First-principles data

When RbCsO (F-43m) is calculated with r2SCAN, the volume is 28.2 Å³/atom. We ran r2SCAN+U on CrKCl3 (C2/c) and found that its net magnetic moment is 0.80 μB/atom. When CrK2F4 (I4/mmm) is calculated with r2SCAN+U, the density is 3.08 g/cm³ and the energy above competing phases is 105 meV/atom. We ran r2SCANh on Cu2Li4Se3 (C2/m) and found that its formation energy is -1.02 eV/atom. When ZnB2O4 (Pc) is calculated with PBE, the volume is 8.6 Å³/atom. When AuPd2EuSb (P4/nmm) is calculated with r2SCAN, the formation energy is -0.68 eV/atom. We ran r2SCAN on Ba2Fe2O5 (dibarium ferrite) (Pbam) and found that its calculated least direct gap is 2.18 eV. We ran r2SCAN on Cd2K2BP3 (Cmcm) and found that its density is 3.09 g/cm³, its energy above competing phases is 160 meV/atom and its cohesive energy is 2.85 eV/atom. We ran r2SCAN on ZnTl2SiTe4 (I-42m) and found that its volume is 31.4 Å³/atom. When VCuBr3 (Cmcm) is calculated with r2SCAN+U+rVV10, the calculated least direct gap is 2.51 eV. When ZnCuKS2 (I-4m2) is calculated with r2SCAN, the density is 3.86 g/cm³ and the cohesive energy is 3.33 eV/atom. As measured, ZnCuKS2 (tetragonal, I4/mmm) has a density of 3.78 g/cm³ (calculated from X-ray cell). We ran PBE on alpha-ruthenium tetraphosphide (P21/c) and found that its calculated band gap is 0.72 eV. In the lab, it shows a band gap of 0.38 eV (r, CdP4 type, powder, 300 to 500 K, thermal gap, twice the resistivity activation energy, resistivity vs temperature).